Crystal; Symmetry; Case; Theory; Remark; Result; measured
Ni3SnN (nickel tin nitride); Pm-3m; +3% (111) biaxial strain; DFT (PBEsol); without LO-TO splitting; ω_max(Γ) 475 1/cm; -
In4PAs2Sb; I-4; -; PET-OMAD-S (machine-learned potential); -; "G_VRH 24.66 GPa; Young's modulus E in the Hill approximation 64.00 GPa; C11 73.87 GPa; C12 42.58 GPa; C13 41.87 GPa; C33 73.85 GPa"; -
intermetallic NbMo2; Cmcm; 4 GPa; SevenNet-l3i5 (machine-learned potential); without LO-TO splitting; ω_max(Γ) 222 1/cm; -
intermetallic Mg10GdY; C2/m; -; PBEsol+U; -; "density of states within about 0.4 eV of the Fermi energy 0.619 states/eV per atom; spin polarization around the Fermi energy -0.12 %; highest spin moment of any atom 7.091 μ_B"; -
intermetallic SrZn3Ag2; P6/mmm; -; HSE06 hybrid DFT; -; density of states within about 0.2 eV of the Fermi energy 0.400 states/eV per atom; -
intermetallic Nb2ReZn; P4/mmm; -; DFT (PBEsol); -; lowest optical phonon frequency at Γ (imaginary shown as negative) 138.4 1/cm; -
PbCd2ZnSe4 (lead cadmium zinc selenide); Pm; +1.2% (001) biaxial strain; HSE06 hybrid DFT; -; lowest optical phonon frequency at Γ (imaginary shown as negative) 23.05 1/cm; -
MnNiAl; P4/nmm; -; DFT-LDA; -; density of states within about 0.2 eV of the Fermi energy 0.827 states/eV per atom; -
CaYIrRh3; R3m; +2.4% shear strain between [0001] and [1-100]; DFT-LDA; -; density of states within about 0.2 eV of the Fermi energy 0.857 states/eV per atom; -
Hf2GaN (hafnium gallium nitride); P63/mmc; under uniaxial strain of +1.5% in the [1-100] direction; LAK; doubtful; density of states within about 0.2 eV of the Fermi energy 0.289 states/eV per atom; -
Au3S3TaTe; R3m; -; DFT (PBEsol); doubtful; "orientationally averaged electronic relative permittivity ε_r,∞ 8.245; average κ_L at 300 K 1.301 W/(m·K); basal-plane (⊥ c) lattice thermal conductivity at T = 300 K 1.298 W/(m·K); c-axis phonon thermal conductivity κ_ph at T = 300 K 1.308 W/(m·K); mean phonon thermal conductivity κ_ph at 300 K, excluding phonon-isotope scattering 1.301 W/(m·K); isotropically averaged refractive index n(λ → ∞) 2.872"; -
SrLu2Se4; Fd-3m; -; B1WC; -; computed lowest direct band-gap energy E_dir 3.313 eV; -
intermetallic Ca3Zn; Pm-3m; using the Ca3Mg cell parameters; HISS; -; density of states within about 0.2 eV of the Fermi energy 0.735 states/eV per atom; -
Hf3TiIn; Imm2; +1% uniaxial strain along [100]; MACE-MPA-0 (machine-learned potential); -; volume 21 Å³/atom; -
ordered Ta1.5Nb1.5S2; Amm2; -; rev-vdW-DF2; -; volume 17 Å³/atom; -
Sc3Cu4Si2 (scandium copper silicide); P-62m; using the Sc3Zn4Si2 cell parameters; DFT (PBEsol); -; "phonon-induced electrical resistivity parallel to the basal plane at 300 K 35.35 μΩ cm; phonon-limited resistivity along the c axis at 300 K 18.80 μΩ cm; λ_ep 0.331; mean free path l_e of conduction electrons at 300 K 5.417 nm"; -
Ag2HgSe4Si; I-42m; [110], [001] shear strain component = +4.5%; r2SCAN meta-GGA; without LO-TO splitting; ω_max(Γ) 405 1/cm; -
BaCaZnTe3; Cmcm; +4.5% shear strain between [001] and [100]; DFT (PBEsol); -; "lowest optical phonon frequency at Γ (imaginary shown as negative) 25.65 1/cm; orientationally averaged electronic relative permittivity ε_r,∞ 7.676; isotropically averaged refractive index n(λ → ∞) 2.771"; -
GeLi2O3; Cc; -; TASK; doubtful; hole effective mass (harmonic mean over directions) 7.159 m_e; -
B19 IrW; Pmma; +0.8% (001) biaxial strain; HSE06 hybrid DFT; without LO-TO splitting; ω_max(Γ) 188 1/cm; -
CuAgIn2S4 (copper silver indium sulfide); I-4; -; HSE06 hybrid DFT; -; computed VBM–CBM gap 1.3 eV; -
CsLi2RbSe4Sn; P2; -; DFT (PBEsol); -; E_f -1.0 eV/atom; -
BaIn2Se3Te; C2; -2% (100) biaxial strain; rev-vdW-DF2; -; computed VBM–CBM gap 1.4 eV; -
hexagonal MoP; -; -; PBEsol+DMFT; -; "largest persistent d-electron local moment in the paramagnet 0.000 μ_B; largest equal-time local magnetic moment of any d shell 1.717 μ_B; QP mass enhancement 1.092"; -
ZnZr2N (zinc zirconium nitride); R3m; using the MgZr2N cell parameters; rSCAN; -; "density of states within about 0.2 eV of the Fermi energy 0.596 states/eV per atom; average band velocity magnitude at E_F 3.542 10⁵ m/s"; -
CaCu2P (calcium copper phosphide); I-4m2; -; HISS; without LO-TO splitting; ω_max(Γ) 355 1/cm; -
Zr3Si (zirconium silicide); Pm-3n; -; DFT-LDA; -; E_f -0.4 eV/atom; Zr3Si (P42/n): formation enthalpy = -52 kcal/mol (single crystal, 298.15 K)
CrNi3Zn2; P4/mmm; -; r2SCAN meta-GGA; without LO-TO splitting; ω_max(Γ) 299 1/cm; -
intermetallic AgInSn; Amm2; -; r2SCAN meta-GGA; -; "density of states within about 0.2 eV of the Fermi energy 0.377 states/eV per atom; average band velocity magnitude at E_F 10.31 10⁵ m/s; polarization-averaged intraband plasma energy 7.858 eV; ρ × λ (directional average) 10.22 10⁻¹⁶ Ω m²"; -
Ca2La4NOPb2; I4/mmm; -; PET-OMat-S (machine-learned potential); without LO-TO splitting; ω_max(Γ) 325 1/cm; -
intermetallic LaHf2Zn3In6; C2/m; -; SOGGA; -; E_f -0.3 eV/atom; -
GaIn4N2Sb3; R3m; -; PET-OMat-S (machine-learned potential); -; lowest optical phonon frequency at Γ (imaginary shown as negative) 20.91 1/cm; -